formula; case; method; remark; change in transition-state energy from the clean surface, with both energies relative to the gas [eV]
the reaction CH3CH(CH3)OH* → CH3C(CH3)OH* + H* on Rh(111) precovered with 1.9 acac per nm²; 1.57 nm² cell, acac: acetylacetonate; r2SCAN+rVV10//rev-vdW-DF2; "the same calculation in rev-vdW-DF2 missed its lab check on clean surfaces' barriers; the barrier may be too high, as the path starts above the reactants' lowest state; the slab's lower magnetic state isn't used; the clean surface's cell may differ in width"; 0.11
the reaction BH3* → BH2* + H* on Mo(110) precovered with 2.3 (Cp) per nm²; 1.75 nm² cell; rev-vdW-DF2; "this method missed its lab check on clean surfaces' barriers; the barrier may be too high, as the path starts above the reactants' lowest state; the clean surface's cell may differ in width"; -0.06
Si3H8* → SiH3SiHSiH3* + H* on Co/Si-terminated CoSi(100) with 1.3 iPr-amd per nm²; 1.56 nm² cell, iPr-amd: N,N'-diisopropylacetamidinate; optB88-vdW//rev-vdW-DF2; "the same calculation in rev-vdW-DF2 missed its lab check on clean surfaces' barriers; the clean surface's cell may differ in width; the clean surface's value is doubtful"; 0.16
dissociation of adsorbed SiH3CH3 into SiH2CH3* and H* on Ni-terminated δ-Ni2Si(100) (lattice parameters b < a < c) bearing 13.4 Si atoms per nm²; lateral cell area: 1.05 nm²; RPBE//rev-vdW-DF2; "the surface itself rearranges; it binds differently on the clean surface"; 1.74